{"compound": "FeNi₂", "space_group": "I4/mmm", "system": "manganese atom occupying an iron lattice site (Mn(Fe)), substitution level 1/9", "method": "PBEsol", "substitution energy E_sub [eV]": 0.27}
{"compound": "WS₂", "system": "chlorine atom occupying a sulfur lattice site (Cl(S)) in a sheet, substitution level 1/24", "method": "PBE", "remark": "doubtful", "substitution energy E_sub [eV]": 1.68}